Computed values

* alpha-MoB2 (space group P6/mmm), Nb substituting for Mo, 12.5% Nb: r2SCAN cell length a 3.030 Å, unit cell dimension c 3.327 Å, average distance from the dopant site to its 12 nearest neighbors 2.422 Å, ΔV_atom/V_atom 0.669 %
* AlZrMg, (101̄0) thin film, ca. 14 Å thick, in the ordered crystal's own setting: PBEsol cell length a 3.284 Å, unit cell dimension b 7.855 Å, average nearest-neighbor distance 2.838 Å, vertical distance between the top and bottom atoms 11.79 Å
* WMo3S2Te6 (space group Pm): r²SCAN+D3(BJ) cell length a 6.198 Å, unit cell dimension b 3.394 Å, unit cell dimension c 13.61 Å
* rocksalt NbC (space group Fm3̄m): r2SCAN cell length a 4.482 Å, mass density 7.742 g cm⁻³, average nearest-neighbor distance 2.241 Å, average distance from Nb to its 6 nearest neighbors 2.241 Å; vs measured: a = 4.47 Å (fcc, 298 K), density = 7.85 g/cm³ (face-centred cubic)
* TiPt7 (space group C2/m), Nb substituting for Ti, 1 in 4: r2SCAN cell length a 5.562 Å, unit cell dimension b 5.561 Å, unit cell dimension c 8.370 Å, average distance from the dopant site to its 12 nearest neighbors 2.758 Å, ΔV_atom/V_atom 0.535 %
* Al₂CoFe (space group Pmma), Ge on the Al site (Ge_Al) (next to 2 Co and 6 Fe), 1/16 substitution: r2SCAN (remark: doubtful: the cells may be in different spin or electronic states, so their differences needn't come from the stated change) cell length a 4.025 Å, unit cell dimension b 2.826 Å, unit cell dimension c 8.064 Å, average distance from the dopant site to its 8 nearest neighbors 2.422 Å, ΔV_atom/V_atom 0.321 %
* Mo₄Se₇S (space group R3m): r²SCAN+D3(BJ) cell length a 6.576 Å, unit cell dimension c 19.39 Å
* VY₂O₅ (space group C2/c), Ta on the Y site (Ta_Y) (6-fold site), 1/8 substitution: r2SCAN cell length a 15.12 Å, unit cell dimension b 6.722 Å, unit cell dimension c 10.14 Å, average distance from the dopant site to its 6 nearest neighbors 2.008 Å, ΔV_atom/V_atom -2.498 %